Task: estimate the HSE06 result for the vacancy–N complex (v_Sc–N_O) in cubic scandium(III) oxide.
Answer: binding energy (energy released on pairing) for N_O (q = +4) + v_Sc (q = 0) -> (N_O–v_Sc) (q = +4) 5.01 eV, binding energy (energy released on pairing) for N_O (q = +2) + v_Sc (q = 0) -> (N_O–v_Sc) (q = +2) 5.40 eV, binding energy (energy released on pairing) for N_O (q = +1) + v_Sc (q = 0) -> (N_O–v_Sc) (q = +1) 4.96 eV, binding energy (energy released on pairing) for N_O (q = 0) + v_Sc (q = 0) -> (N_O–v_Sc) (q = 0) 4.37 eV, binding energy (energy released on pairing) for N_O (q = 0) + v_Sc (q = -3) -> (N_O–v_Sc) (q = -3) 0.17 eV and binding energy (energy released on pairing) for N_O (q = -1) + v_Sc (q = -3) -> (N_O–v_Sc) (q = -4) -1.44 eV

Task: estimate the r2SCAN with HSE06 band edges result for Mg-site Er in GaMgF5 (space group C222_1, No. 20).
Answer: FWHM at room temperature of the luminescence from hole capture by a centre of charge 0 0.98 eV

Q: What does r2SCAN+rVV10 give for MnSmCsSe3 (011) (space group Cmcm, No. 63) (outermost layer Mn, subsurface Se)?
A: The surface energy is 0.53 J/m2.

Q: What does HSE06 give for In2BaAs2 (001) (space group P2/m, No. 10) (outermost layer Ba, subsurface In, from the bulk band edges)?
A: The IP is 3.47 eV.

Q: What does r2SCAN with HSE06 band edges give for a missing F atom in CuBaSeF (space group P4/nmm, No. 129)?
A: The FWHM at room temperature of the luminescence from hole capture by a centre of charge 0 is 0.40 eV.

Task: estimate the r2SCAN with HSE06 band edges result for interstitial Cu in delafossite CuScO2 (space group R-3m) (in the growth that favours it most).
Answer: formation energy with the Fermi level at midgap 2.23 eV

Task: estimate the r²SCAN result for a random alloy of Ba3V0.5Nb1.5O8 (space group R-3m).
Answer: volume 17.0 Å³/atom

Q: What does PBE0 give for Ca on Hf's site next to Sr on Hf's site in monoclinic HfO2 (space group P21/c) (remark: the host may rearrange around Ca_Hf–Sr_Hf(0); the host may rearrange around Ca_Hf–Sr_Hf(-1))?
A: The ε(-/0) − Ev is 1.18 eV.

Q: What does r2SCAN+rVV10 give for SnGd2I2 (space group P-3m1, No. 164)?
A: The nearest-neighbour bond length d(Gd–Sn) is 3.07 Å and the nearest-neighbour bond length d(Gd–I) is 3.19 Å.

Task: estimate the DD-RSH-CAM result for a S-on-Ge antisite in δ-germanium(IV) sulfide.
Answer: ε(+/2+) − Ev 0.95 eV, Ec − ε(+/2+) 3.17 eV, ε(0/+) − Ev 1.53 eV, Ec − ε(0/+) 2.58 eV, ε(-/0) − Ev 2.38 eV and Ec − ε(-/0) 1.74 eV

Task: estimate the r2SCAN+rVV10 result for Bi3GeS6 (space group Cmc21).
Answer: volume 25.0 Å³/atom

Q: What does r2SCAN with HSE06 band edges give for Ca on Ti's site in Ca2TiO4 (space group Pnma) (remark: further charges may be stable)?
A: The luminescence band width at room temperature for capture of an electron by the defect with charge -1 is 0.60 eV.

Q: What does r²SCAN give for AgNiCa3 (001) (space group P2_1/m, No. 11) (outermost layer Ca, subsurface Ag)?
A: The vacuum work function is 2.85 eV.

Task: estimate the r2SCAN+rVV10 result for a neutral B vacancy in K3BS3 (space group P21/c) (B-rich).
Answer: E_form 3.13 eV

Task: estimate the HSE06 result for S-site N in Ga2Ag2SeS3 (space group C2, No. 5) (site 2b at 0 0.27 0.5).
Answer: ε(-/0) − Ev 0.43 eV and Ec − ε(-/0) 1.60 eV

Q: What does r²SCAN give for W2NiP3 (space group C2/m)?
A: The nearest-neighbour bond length d(Ni–P) is 2.24 Å and the nearest-neighbour bond length d(W–P) is 2.41 Å.

Q: What does r²SCAN give for Ta2Mn3S8 (010) (space group Pbam, No. 55) (outermost layer S, subsurface Mn and S)?
A: The surface energy is 0.31 J/m2.

Task: estimate the r²SCAN result for Tl2PdEu (001) (space group Cmcm, No. 63) (outermost layer Tl, subsurface EuPd).
Answer: shift of the outer Tl atoms toward the vacuum, relative to the slab midplane 0.00 Å

Q: What does r²SCAN give for the (001) surface of La3Co2Ga3 (space group C2/m) (ending in Ga over La)?
A: The vacuum work function is 3.20 eV.

Task: estimate the r2SCAN with HSE06 band edges result for Hf-site Dy in hafnium titanate (space group P2/c, No. 13) (remark: 4f levels left out).
Answer: ε(-/0) − Ev 0.62 eV and Ec − ε(-/0) 4.21 eV

Task: estimate the HSE06 result for BeCdTe2 (101) (space group I-42d, No. 122) (outermost layer half a plane of Te, subsurface Cd, from the bulk band edges).
Answer: IP 5.24 eV

Q: What does r²SCAN give for Ga4V2Zr (100) (space group I4/mmm, No. 139) (outermost layer 2 Ga, subsurface ZrV2)?
A: The vacuum work function is 4.52 eV.

Q: What does HSE06 give for the (21-34) surface of BaSrSeS (space group R3m) (ending in BaSrSeS over BaSrSeS, from the bulk band edges)?
A: The IP is 4.97 eV.

Task: estimate the r²SCAN result for θ-aluminium oxide (100) (space group C2/m, No. 12) (outermost layer O, subsurface AlO).
Answer: E_CBM − ESS (lowest unoccupied surface state) 0.38 eV and azimuthally averaged tensile surface stress 3.0 N/m

Task: estimate the r2SCAN+U result for β-NiB4O7 (100) (outermost layer O, subsurface B, from the bulk band edges).
Answer: IP 9.81 eV

Q: What does HSE06 give for CmHAt2 (space group P6_3/mmc, No. 194)?
A: The calculated band gap energy Eg of the free-standing monolayer is 3.60 eV.

Q: What does HSE06 give for a H interstitial defect in BeCd3Se4 (space group P-43m, No. 215)?
A: The ε(-/+) − Ev is 1.65 eV and the Ec − ε(-/+) is 0.47 eV.

Q: What does r2SCAN+rVV10 give for SnBiBS4 (100) (space group P2_1, No. 4) (outermost layer half a plane of S, subsurface B, from the bulk band edges)?
A: The E_vac − E_CBM is 4.18 eV.

Q: What does r²SCAN give for the (001) surface of EuAuIn4 (space group Cmcm) (ending in half a plane of In over In and EuAuIn)?
A: The vacuum work function is 4.04 eV.

Task: estimate the r2SCAN+rVV10 result for Ga2Ag2Te3Se (110) (space group C2, No. 5) (outermost layer Te, subsurface Ga, Te and Ga, from the bulk band edges).
Answer: IP 5.20 eV

Q: What does r²SCAN give for Pt4B (01-12) (space group R-3m, No. 166) (outermost layer 2 Pt, subsurface Pt2B)?
A: The shift of the outer Pt atoms toward the vacuum, relative to the slab midplane is -0.16 Å.

Task: estimate the r²SCAN result for GaSi64 (110) (space group P-43m, No. 215) (outermost layer half a plane of Si, subsurface GaSi16).
Answer: vacuum work function 4.97 eV